At the r2SCAN+D3(BJ) level, a sheet of rhombohedral VSb3Se8 (R-3m) (number of layers: 2) shows a net magnetization of 0.2 Bohr magnetons per atom.

At the GGA-PBEsol level, a neutral titanium-site vacancy in hexagonal HfTiAsP (P63mc) (32 atoms per supercell) shows a mean density of states in a window of roughly ±0.4 eV centred on EF of 0.418 states/eV per atom.

According to AM05, the (100) facet of triclinic ScSeS (P-1) (d_slab = 14.9 Å) has a computed minimum direct band gap of 0.843 eV.

At the HSE level, I substituting for Te in Ga4SnSb2Te (I-42m) (1 in 4) (remark: doubtful) shows a ΔE_sub of 1.3 eV.

According to MS0, the (001) surface of Ti4Pd4Zn (I4/mmm) (7.6 Å film) has a mean density of states in a window of roughly ±0.2 eV centred on EF of 1.003 states/eV per atom.

According to r²SCAN, orthorhombic Zr2TiGeO8 (C222) has an a of 5.459 Å, a lattice constant b of 10.16 Å and a unit cell dimension c of 5.459 Å.

At the HSE12 level, the (111) facet of cubic Rb2ReI6 (Fm-3m) (d_slab = 6.5 Å) (remark: not the ground state) shows an electron affinity χ of 3.7 eV.

At the r2SCAN+rVV10 level, the (100) surface of Fr2VOF5 (I4mm) (6.3 Å film) shows an E_vac − E_VBM of 7.6 eV.